{"compound": "trigonal LiNbO3(11-20) surface", "system": "7.7 Å film", "method": "DFT (PBE)", "remark": "doubtful: it includes the strain energy of another functional's geometry", "surface energy [J/m2]": 1.04}
{"compound": "TaNbN2", "space_group": "Pmm2", "system": "neutral Nb-on-Ta antisite (site 1 of 2), 24-atom cell", "method": "DFT (PBEsol)", "mean outward shift of the defect site's first shell of neighbours [Å]": 0.009, "largest shift of a host atom [Å]": 0.009}
{"compound": "ZnGeN2", "space_group": "R3m", "system": "(11-20) surface, 4.8 Å film", "method": "r2SCAN meta-GGA", "ionization potential [eV]": 5.75}
{"compound": "Co2HfSi2", "space_group": "I4/mmm", "system": "neutral Si vacancy, 25-atom cell", "method": "DFT (PBEsol)", "mean outward shift of the defect site's first shell of neighbours [Å]": -0.174, "largest shift of a host atom [Å]": 0.254}
{"compound": "TaNb2N3", "space_group": "P-6m2", "system": "neutral Nb vacancy, under +1.5% of biaxial strain in the (0001) plane, 24-atom cell", "method": "r2SCAN meta-GGA", "density of states within about 0.4 eV of the Fermi level [states/eV per atom]": 0.262}
{"compound": "K2AgTaS4(010) surface", "space_group": "Fddd", "system": "13.5 Å film", "method": "PET-OMat-S (machine-learned potential)", "surface energy [J/m2]": 0.16}
{"compound": "In2Ga4N3As3", "space_group": "Cm", "method": "r2SCAN meta-GGA", "computed gap between filled and empty levels [eV]": 0.000}
{"compound": "MgCdTe2(11-20) surface", "space_group": "R3m", "system": "13.9 Å film", "method": "PBE+D3", "electron affinity [eV]": 3.88}
{"compound": "MgZnGeO4", "space_group": "C2/m", "method": "r2SCAN meta-GGA", "volume [Å³/atom]": 11.1}
{"compound": "Cu2InAl3(110) surface", "space_group": "Fmm2", "system": "8.7 Å film", "method": "DFT (PBE)", "remark": "doubtful", "density of states within about 0.2 eV of the Fermi level [states/eV per atom]": 0.358}
{"compound": "ZrSeS2", "space_group": "Pm", "system": "sheet, 1 layer", "method": "rev-vdW-DF2", "remark": "doubtful", "electron affinity [eV]": 5.01}
{"compound": "CoCuSi4(11-20) surface", "space_group": "R-3m", "system": "7.7 Å film", "method": "DFT (PBEsol)", "mean distance to the nearest neighbour [Å]": 2.308, "distance between the film's outermost nuclei [Å]": 6.074, "shortest distance between two atoms [Å]": 2.249}
{"compound": "Bi2O2Te(101) surface", "space_group": "I4/mmm", "system": "11.3 Å film", "method": "DFT (PBEsol)", "ionization potential [eV]": 3.97}
{"compound": "GaSbP6(11-20) surface", "space_group": "R3m", "system": "18.2 Å film", "method": "DFT-LDA", "remark": "doubtful: it includes the strain energy of another functional's geometry", "surface energy [J/m2]": 0.56}
{"compound": "ZnSiP2", "space_group": "R3m", "method": "DFT (PBEsol)", "formation energy [eV/atom]": -0.20, "experiment": "ZnSiP2 (I-42d): formation enthalpy = -123.9 kJ/mol, or -0.321 eV/atom"}
{"compound": "Zn2SSe", "space_group": "Cm", "method": "DFT (PBEsol)", "lattice constant a [Å]": 14.39, "lattice constant b [Å]": 3.878, "lattice constant c [Å]": 6.714, "density [g/cm³]": 4.844, "mean distance to the nearest neighbour [Å]": 2.352, "β of the conventional cell [°]": 117.8}
{"compound": "Sn2S3Se", "space_group": "P3m1", "system": "As substituting for Se, 1 in 4", "method": "PBEsol+D3(BJ)", "remark": "doubtful: it includes the strain energy of another functional's geometry", "substitution energy [eV]": 1.57}
{"compound": "InAlS3", "space_group": "R3c", "method": "DFT (PBE)", "lowest optical phonon at the zone centre (negative if imaginary) [cm⁻¹]": 83.04}
{"compound": "IrRhZnGe", "space_group": "F-43m", "system": "(110) surface, 8.6 Å film", "method": "DFT (PBE)", "work function [eV]": 4.95}
{"compound": "Fe2PtNi3", "space_group": "P4/mmm", "method": "MACE-MPA-0 (machine-learned potential)", "bulk modulus [GPa]": 194}
{"compound": "InGaSe2", "space_group": "P63mc", "system": "sheet, 3 layers", "method": "r2SCAN+D4", "remark": "doubtful", "electron affinity [eV]": 4.82}
{"compound": "KFe2As2", "space_group": "I4/mmm", "system": "(101) surface, 3.6 Å film", "method": "PET-OMat-S (machine-learned potential)", "surface energy [J/m2]": 0.78}
{"compound": "YNaOS(11-20) surface", "space_group": "P3m1", "system": "8.5 Å film", "method": "DFT (PBEsol)", "surface energy [J/m2]": 0.43}
{"compound": "Mg3GaAlO6", "space_group": "R3m", "system": "fluorine substituting for oxygen (FO) (site 4 of 6), 1 in 24", "method": "DFT (PBE)", "lattice constant a [Å]": 3.241, "lattice constant c [Å]": 41.19, "mean distance from the doped site to its 3 nearest neighbours [Å]": 1.954, "change in volume per atom [%]": 1.674}
{"compound": "ZrTi3O8", "space_group": "Cmmm", "system": "(010) surface, 10.0 Å film", "method": "PBE0", "ionization potential [eV]": 8.58}
{"compound": "VRuO4", "space_group": "P21/c", "method": "DFT-LDA", "computed band gap [eV]": 0.00}
{"compound": "SnSSe", "system": "sheet", "method": "HSE06 hybrid DFT", "remark": "doubtful", "ionization potential [eV]": 6.83}
{"compound": "FeCoNi(100) surface", "space_group": "I4mm", "system": "6.1 Å film", "method": "r2SCAN meta-GGA", "density of states within about 0.2 eV of the Fermi level [states/eV per atom]": 0.774, "spin polarisation near the Fermi level [%]": -64.68, "largest spin moment on one atom [μB]": 3.086}
{"compound": "Fe2CoAu(110) surface", "space_group": "Pmmm", "system": "8.7 Å film", "method": "DFT-LDA", "work function [eV]": 5.26}
{"compound": "Ti2NCl", "space_group": "P-6m2", "system": "(11-20) surface, 7.5 Å film", "method": "DFT-LDA", "work function [eV]": 3.33}
{"compound": "CrPAs", "space_group": "C2/m", "method": "SevenNet-0 (machine-learned potential)", "remark": "doubtful: it relaxed to a cell whose proportions differ from the given one's by over 8%", "formation energy [eV/atom]": -0.38}
{"compound": "AlIn", "space_group": "P4/mmm", "method": "DFT (PBEsol)", "volume [Å³/atom]": 21.2}